When the (213) facet of tetragonal vanadium trialuminide (VAl3) [I4/mmm] (outer planes as cut: Al/Al/Al/V at depths of 0.0/0.4/0.7/1.1 Å, axes: 3.8 × 3.8 × 8.3 Å) is calculated with optB88-vdW//rev-vdW-DF2 (remark: not checked against measurements), the WF is 4.56 eV.